At the HSE06 hybrid DFT level, v_P^0 in As3 Ga6 P2 Sb1 (Pmm2) (supercell of 24 atoms) (remark: doubtful) shows a net spin magnetisation per cell of 0.000 Bohr magnetons and a highest spin moment of any atom of 0.000 Bohr magnetons.
According to r2SCAN meta-GGA, Pt_Ca in rock-salt CaO (sublattice concentration 1/16) has a net spin magnetisation per cell of 2 Bohr magnetons and a highest spin moment of any atom of 1.292 Bohr magnetons.
According to HSE06 hybrid DFT, v_Mg^0 (9-fold site) in Mg5 Sr1 Zn2 (Immm) (24-atom cell, μi = μi(pure element)) (remark: doubtful: it includes the strain energy of another functional's geometry) has a formation energy E_f of 1.11 eV.
At the DFT (PBEsol) level, Ta_Sc (site 3 of 3) in ordered Mg0.2Zn0.8Sc (P4/mmm) (sublattice concentration 1/20) shows a ΔE_sub of 1.45 eV.
At the DFT (PBEsol) level, Ni2Ge3O8 (C2/m) shows a K0 of 159 GPa.
At the DFT-LDA level, a (0001)-oriented film of Hf2 Se1 (film thickness ~12 Å) shows a vacuum work function of 4.46 eV.
At the r2SCAN meta-GGA level, v_Mg^0 in Mg1 Pb2 Sn1 Te4 (P2/m) (32-atom cell, μi = μi(pure element)) (remark: doubtful) shows a formation energy E_f of 2.12 eV.
According to DFT-LDA, the (010) Al1 Ga4 P3 Sb2 surface (Cm) (6.1 Å thick) has a valence band maximum below the vacuum level of 5.26 eV.
According to MS0, Pb1 Po2 Sn1 (R-3m) (remark: doubtful: it includes the strain energy of another functional's geometry) has a formation energy of -0.16 eV/atom.
At the r2SCAN meta-GGA level, N4 Pb1 Si3 Ti8 (R-3m) shows a N(E) within ~0.4 eV of EF of 0.686 states/eV per atom.
According to HSE12s, an atomically thin sheet of I6 Mn2 Pb1 (C2/m) (1 ML) has an electron affinity (EA) of 2.94 eV.
At the PET-OMat-S (machine-learned potential) level, NaCaClBr2 (Cmcm) shows a VRH shear modulus G of 6.07 GPa, a Young's modulus (Voigt–Reuss–Hill average) of 16.42 GPa, an isotropic Poisson ratio (VRH) of 0.353, a speed of sound (longitudinal, polycrystalline) of 3.001 km s⁻¹, a transverse sound velocity vt of the polycrystalline aggregate of 1.430 km s⁻¹ and a Debye temperature (elastic) of 156.0 K.
According to HISS, the (001) Ga2 Ge1 O5 surface (Cmcm) (14.4 Å thick) has a theoretical smallest valence-to-conduction band gap at the same k-point of 5.324 eV.
According to DFT (PBEsol), Ni_Cu (site 2 of 2) in famatinite-type Cu3AsSe4 (sublattice concentration 1/12) has a N(E) within ~0.4 eV of EF of 0.437 states/eV per atom.
At the r2SCAN meta-GGA level, the (10-10) Cd3 S2 Te1 surface (P63mc) (11.1 Å thick) shows a theoretical energy gap of 1.13 eV.
According to DFT-LDA, Fe substituting for Si in Hf5Si3 (P63/mcm) (8.33% Fe) has a N(E) within ~0.4 eV of EF of 0.634 states/eV per atom, a spin polarization near the Fermi level of -0.21 %, a net spin magnetisation per cell of 0.203 Bohr magnetons and a highest spin moment of any atom of 0.179 Bohr magnetons.
According to HSE06 hybrid DFT, Ni_V in O4 Ta1 V1 (I-4m2) (sublattice concentration 1/5) has a N(E) within ~0.4 eV of EF of 0.081 states/eV per atom, a spin polarization near the Fermi level of 100 %, a net spin magnetisation per cell of 9 Bohr magnetons and a highest spin moment of any atom of 1.746 Bohr magnetons.
According to HSE06 hybrid DFT, the (100) Ca2 Mg1 Pd2 surface (Immm) (8.6 Å thick) has a theoretical energy gap of 0.00 eV.
At the DFT (PBEsol) level, the (11-20) Al1 C1 Mo2 surface (R3m) (7.5 Å thick) shows a vacuum work function of 4.08 eV.
According to DFT-LDA, O_i^0 in Ba2 Mg1 O6 Sb1 (Fm-3m) (supercell of 30 atoms) has a N(E) within ~0.4 eV of EF of 0.556 states/eV per atom.
According to r2SCAN+SOC, v_La^0 (next to 3 As and 3 Sb) in As2 La6 Sb3 Te1 (C2/m) (supercell of 36 atoms) has a N(E) within ~0.4 eV of EF of 0.195 states/eV per atom.
At the DFT (PBEsol) level, B1 C3 Co2 Gd2 (P1) shows a N(E) within ~0.4 eV of EF of 0.473 states/eV per atom, a spin polarization near the Fermi level of 8.35 %, a highest spin moment of any atom of 6.910 Bohr magnetons and a mixing enthalpy with respect to Cc GdCoC2 and Cc GdCoB2 of -7.752 meV per atom.
According to r2SCAN meta-GGA, the (001) Ba8 Cu1 Ga2 surface (C2/m) (15.0 Å thick) has a vacuum work function of 2.19 eV.
At the HSE06 hybrid DFT level, the (100) N1 Ti1 Zr2 surface (Immm) (6.6 Å thick) (remark: doubtful: it includes the strain energy of another functional's geometry) shows a specific surface energy of 2.43 J m⁻².
At the r2SCAN+SOC level, the (10-10) C2 Ti1 W1 surface (P31m) (5.9 Å thick) shows a specific surface energy of 2.33 J m⁻².
At the optB88-vdW level, Ta_i^0 in C3 Nb4 Ta1 V1 (P3m1) (36-atom cell, μi = μi(pure element)) (remark: doubtful: it includes the strain energy of another functional's geometry) shows a formation energy E_f of 7.57 eV.
According to DFT (PBEsol), Hf3 Ni2 Ti2 Zr1 (I4mm) has an average volume per atom of 17.3 Å³ per atom.
At the HSE06 hybrid DFT level, the (10-10) surface of wurtzite LiBr (P63mc) (7.2 Å film) shows a theoretical smallest valence-to-conduction band gap at the same k-point of 6.117 eV. In experiments on bulk LiBr (Fm-3m), the band gap is 7.9 eV.
According to r2SCAN meta-GGA, Re_Zn in monoclinic ZnMoO4 (sublattice concentration 1/4) has a net spin magnetisation per cell of 1 Bohr magnetons.
At the optB88-vdW level, I_i^0 in I5 In2 Tl3 (C2/m) (30-atom cell, μi = μi(pure element)) (remark: doubtful: it includes the strain energy of another functional's geometry) shows a formation energy E_f of 0.45 eV.
According to optB88-vdW, Ag1 Co6 Cu1 (C2/m) has a N(E) within ~0.4 eV of EF of 1.212 states/eV per atom, a spin polarization near the Fermi level of -72.32 % and a highest spin moment of any atom of 1.617 Bohr magnetons.
According to r2SCAN+D3(BJ), N_S in 1T-NbS2 (P-3m1) (sublattice concentration 1/18) has a N(E) within ~0.4 eV of EF of 0.420 states/eV per atom.